Simulation summary

* GdCu8Cd3GaGe3Te4Se12 (Cm): r2SCANh volume 24.4 Å³ per atom
* Cl$_{9}$GaTl$_{2}$ (C222$_{1}$): r2SCAN+rVV10 volume 29.2 Å³ per atom
* Al$_{5}$Hg$_{2}$Zr (Pmma): r2SCAN meta-GGA volume 19.3 Å³ per atom
* KO$_{12}$RbTa$_{2}$Te$_{2}$ (Imm2): r2SCAN meta-GGA volume 15.1 Å³ per atom
* CdMg$_{2}$Se$_{3}$ (Cc): HSEsol volume 26.5 Å³ per atom
* KN$_{2}$O$_{2}$ScZr$_{2}$ (R3m): r2SCAN meta-GGA volume 12.9 Å³ per atom
* CsNb19Sb5Te4 (P4mm): r2SCAN+rVV10 volume 25.0 Å³ per atom
* Sc2TaN3 (P63/mmc): r2SCAN meta-GGA volume 10.9 Å³ per atom
* B$_{6}$Na (P6/mmm): r2SCAN meta-GGA volume 11.6 Å³ per atom
* CuK$_{2}$S$_{4}$V (Fddd): r2SCAN meta-GGA volume 24.9 Å³ per atom
* Ge$_{3}$Lu$_{4}$ (I-43d): r2SCAN meta-GGA volume 22.6 Å³ per atom
* SrCaCuO2I2 (P4nc): optB88-vdW volume 23.6 Å³ per atom
* INa$_{2}$O$_{6}$Sc (R-3): r2SCAN meta-GGA volume 11.7 Å³ per atom
* BeMoO$_{4}$ (I-4): r2SCAN meta-GGA volume 19.0 Å³ per atom
* AgAlLaO6Ta (P4/nmm, no. 129): r2SCAN meta-GGA volume 11.6 Å³ per atom
* Be$_{8}$OsV$_{3}$ (P3m1): r2SCAN meta-GGA volume 9.5 Å³ per atom
* Pt$_{7}$Te$_{2}$ (R32): r2SCAN+D4 volume 17.1 Å³ per atom
* K$_{2}$PdS (P3$_{1}$21): HSE06 hybrid DFT volume 27.1 Å³ per atom
* CaCo$_{3}$O$_{6}$ (Cmcm): r2SCAN meta-GGA volume 11.0 Å³ per atom
* LiCu2SbS4 (I-42m): HSE06+D3 volume 19.2 Å³ per atom
* BiHf$_{14}$O$_{48}$RhTi$_{8}$ (Cmm2): r2SCANh volume 11.7 Å³ per atom
* C$_{3}$NbZr$_{2}$ (C2/m): r2SCAN meta-GGA volume 12.4 Å³ per atom
* PtY$_{3}$ (Pnma): r2SCAN meta-GGA volume 28.0 Å³ per atom
* AlAsTeZn (R3m): HSE06+D3 volume 24.6 Å³ per atom